Calculated properties

rearranged form of amorphous SiO2 with F, one impact of a neutral 5 eV H atom, incident along the normal, on a line that passes 0.56 Å from F 1.4 Å below the top and 0.92 Å from Si 2.3 Å below the top, slab at 0 K, depths below the host's highest atom, negative above it by r2SCAN molecular dynamics (remark: one trajectory, not a mean; a learned potential made the glass) -> instantaneous penetration depth of the projectile at 13 fs 0.83 angstrom, instantaneous penetration depth of the projectile at 15.3 fs 0.72 angstrom, instantaneous penetration depth of the projectile at 22 fs 0.37 angstrom, instantaneous penetration depth of the projectile at 29.2 fs -0.09 angstrom, instantaneous penetration depth of the projectile at 37.5 fs -0.97 angstrom, instantaneous penetration depth of the projectile at 46.2 fs -2.36 angstrom